Calculated properties

When C on La's site in hexagonal La2O3 in P-3m1 is calculated with DFT (r2SCAN) (remark: a lower state of C_La(+2) may be missing; C_La can rearrange into a lower defect), the transition level above valence band (+2/+1) is -0.04 eV.
We ran r2SCAN+rVV10 with HSE06 band edges on substitutional selenium on the phosphorus site in GeP2 in Pbam (site 4g at 0.16 0.3 0) (remark: further charges may be stable) and found that its transition level above valence band (+1/-1) is 1.54 eV and its transition level below conduction band (+1/-1) is 0.09 eV.
We ran hybrid DFT (HSE06) on substitutional fluorine on the oxygen site in Sr3InRhO6 in R-3c (remark: further charges may be stable) and found that its transition level above valence band (+1/0) is 2.20 eV, its transition level below conduction band (+1/0) is 1.12 eV, its transition level above valence band (0/-1) is 2.95 eV and its transition level below conduction band (0/-1) is 0.36 eV.
When interstitial Au in RbAuBr4 in P21/c is calculated with r2SCAN+rVV10 with HSE06 band edges (remark: further charges may be stable), the transition level above valence band (+2/+1) is 0.05 eV and the transition level below conduction band (+2/+1) is 2.38 eV.